Simulation summary

compound; space group; case; theory; result
Pd5CuGa6; Cmmm; (010) surface, 13.0 Å film; HISS; E_vac − EF 4.86 eV
Rb2Cu2ZrS4 (rubidium copper zirconium sulfide); C2/m; -; r2SCAN meta-GGA; cell volume per atom 22.0 Å³ per atom